Relaxed structures from a DFT study of these cases:
- MoO2Cl2 adsorbed on a full inhibitor layer of (dimethylamino)trimethylsilane (bound by SiMe3(NMe2) → SiC3H9* + C2H6N*; 1.1 per nm²) on Mo(110), with half a layer of O in threefold hollows (2×1)
- the reaction MoO2Cl2 → MoO2Cl* + Cl* at a full inhibitor layer of (dimethylamino)trimethylsilane (bound by SiMe3(NMe2) → SiC3H9* + C2H6N*; 1.1 per nm²) on Mo(110), with half a layer of O in threefold hollows (2×1)
- MoO2Cl2 adsorbed on a full inhibitor layer of (dimethylamino)trimethylsilane (bound by SiMe3(NMe2) → SiC3H9* + C2H6N*; 1.1 per nm²), less one molecule per cell, on Mo(110), with half a layer of O in threefold hollows (2×1)
- the reaction MoO2Cl2 → MoO2Cl* + Cl* at a full inhibitor layer of (dimethylamino)trimethylsilane (bound by SiMe3(NMe2) → SiC3H9* + C2H6N*; 1.1 per nm²), less one molecule per cell, on Mo(110), with half a layer of O in threefold hollows (2×1)

They can include metastable forms and reference structures, such as a clean host or a free molecule. Learned potentials proposed many of the starting structures, and made any amorphous part.

A slab (C5Cl2H15Mo105NO15Si), relaxed in r2SCAN+rVV10 with the first 52 atoms held:
144
Lattice="13.7045 0 0 -5.4097 13.2607 0 0 0 25" pbc="T T F"
Mo 2.164 0.51 6
Mo 9.016 0.51 6
Mo -0.361 1.53 6
Mo 6.492 1.53 6
Mo 3.967 2.55 6
Mo 10.819 2.55 6
Mo 1.443 3.57 6
Mo 8.295 3.57 6
Mo -1.082 4.59 6
Mo 5.77 4.59 6
Mo 3.246 5.61 6
Mo 10.098 5.61 6
Mo 0.721 6.63 6
Mo 7.573 6.63 6
Mo -1.803 7.65 6
Mo 5.049 7.65 6
Mo 2.525 8.671 6
Mo 9.377 8.671 6
Mo 0 9.691 6
Mo 6.852 9.691 6
Mo -2.525 10.711 6
Mo 4.328 10.711 6
Mo 1.803 11.731 6
Mo 8.655 11.731 6
Mo -0.721 12.751 6
Mo 6.131 12.751 6
Mo 0 0 8.223
Mo 6.852 0 8.223
Mo 4.328 1.02 8.223
Mo 11.18 1.02 8.223
Mo 1.803 2.04 8.223
Mo 8.655 2.04 8.223
Mo -0.721 3.06 8.223
Mo 6.131 3.06 8.223
Mo 3.606 4.08 8.223
Mo 10.459 4.08 8.223
Mo 1.082 5.1 8.223
Mo 7.934 5.1 8.223
Mo -1.443 6.12 8.223
Mo 5.41 6.12 8.223
Mo 2.885 7.14 8.223
Mo 9.737 7.14 8.223
Mo 0.361 8.161 8.223
Mo 7.213 8.161 8.223
Mo -2.164 9.181 8.223
Mo 4.688 9.181 8.223
Mo 2.164 10.201 8.223
Mo 9.016 10.201 8.223
Mo -0.361 11.221 8.223
Mo 6.492 11.221 8.223
Mo -2.885 12.241 8.223
Mo 3.967 12.241 8.223
Mo 2.177 0.518 10.411
Mo -0.347 1.547 10.437
Mo 10.827 2.554 10.45
Mo 5.802 4.584 10.444
Mo 3.27 5.602 10.427
Mo 0.751 6.638 10.426
Mo -1.774 7.668 10.416
Mo 9.371 8.687 10.45
Mo 6.892 9.687 10.442
Mo 4.361 10.704 10.407
Mo 1.828 11.728 10.421
Mo -0.706 12.747 10.417
Mo 9.04 0.501 10.509
Mo 6.516 1.526 10.506
Mo 3.983 2.541 10.472
Mo 8.295 3.543 10.485
Mo 1.452 3.575 10.482
Mo -1.065 4.611 10.461
Mo 10.1 5.62 10.455
Mo 7.576 6.63 10.477
Mo 5.085 7.643 10.481
Mo 2.539 8.668 10.485
Mo 0.021 9.688 10.474
Mo -2.525 10.717 10.475
Mo 8.671 11.754 10.473
Mo 6.141 12.732 10.455
Mo 3.761 4.089 12.622
Mo 10.483 4.183 12.624
Mo -1.257 6.133 12.611
Mo 9.883 7.156 12.574
Mo 4.802 9.207 12.605
Mo 2.323 10.227 12.598
Mo -0.229 11.245 12.604
Mo 6.456 11.271 12.645
Mo -2.773 12.234 12.629
Mo -5.234 13.256 12.607
Mo 6.814 0.003 12.676
Mo 4.27 0.992 12.658
Mo 11.272 1.061 12.654
Mo 1.779 2.051 12.685
Mo -0.709 3.054 12.715
Mo 6.151 3.076 12.708
Mo 1.213 5.133 12.657
Mo 7.911 5.088 12.719
Mo 5.379 6.137 12.689
Mo 2.859 7.143 12.676
Mo 0.339 8.164 12.69
Mo -2.175 9.189 12.663
Mo 3.909 12.259 12.677
Mo 7.321 8.194 12.755
Mo 8.957 10.174 12.789
Mo 8.894 2.116 12.946
O 5.854 1.36 13.815
O 3.417 2.466 13.801
O 0.954 3.532 13.831
O -1.617 4.56 13.833
O 9.563 5.592 13.773
O 4.49 7.599 13.801
O -0.542 9.634 13.797
O -3.035 10.633 13.828
O 8.072 11.74 13.823
O 5.531 12.623 13.811
O 8.374 0.333 13.885
O 6.961 6.526 13.874
O 1.922 8.6 14.046
O 12.351 1.782 14.329
N 8.232 9.02 14.507
Cl 7.517 3.484 14.7
H 10.105 8 14.707
H 6.44 10.084 14.982
Mo 10.684 2.351 15.071
C 9.221 8.292 15.303
C 7.259 9.553 15.475
H 8.791 7.381 15.731
Si 1.784 8.691 15.759
H 0.579 10.861 15.833
H 2.333 11.116 15.776
H 0.471 6.588 15.906
H -0.603 7.997 15.863
O 10.067 1.096 15.971
H 6.827 8.725 16.049
H 9.617 8.933 16.098
H 3.565 7.024 16.242
C 0.346 7.619 16.25
H 7.747 10.257 16.156
C 1.539 10.483 16.188
H 4.213 8.663 16.253
Cl 10.478 4.197 16.414
C 3.349 8.055 16.525
H 0.273 7.586 17.341
H 1.569 10.605 17.275
H 3.238 8.093 17.613
